Calculated properties

Compound  Space group  Case  Method  Result
Si2GeO6  C222, orthorhombic  (100) in-plane biaxial strain of +1%  PBEsol  average volume per atom 14.8 Å³/atom
Y3Sc2InN6  Cm, monoclinic  -  AM05  computed smallest valence-to-conduction band gap at the same k-point 0.562 eV
Mg5HgSe5Te  P3m1, trigonal  -  PET-OMat-S (machine-learned potential)  lowest Γ-point phonon frequency excluding acoustic modes (imaginary reported as negative) 21.26 cm-1
Co2Mg11  I-43m, cubic  -  SevenNet-l3i5 (machine-learned potential)  heat of formation 0.05 eV atom⁻¹